First-principles data

formula; symmetry; case; functional; remark; surface formation energy [J/m^2]
Al2Zn4Ca (1 0 1); No. 139; slab thickness = 8.2 Å; optB88-vdW; doubtful: it includes the strain energy of another functional's geometry; 0.80
BiSn2SbTe5 (0 1 0); No. 8; slab thickness = 12.4 Å; TM; doubtful: it includes the strain energy of another functional's geometry; 0.24
LaPt2B2C; I4/mmm; (100) surface, 9.6 Å film; DFT-LDA; doubtful: it includes the strain energy of another functional's geometry; 2.08
GaPd2Sc2 (1 0 0); No. 71; slab thickness = 8.5 Å; PBEsol+D3(BJ)+SOC; doubtful: it includes the strain energy of another functional's geometry; 2.17